- MoPt2 (Immm), at 12 GPa: rev-vdW-DF2 near-Fermi-level density of states (DOS, window half-width ≈ 0.2 eV) 0.582 states/eV per atom, mean Fermi speed 5.603 10⁵ m/s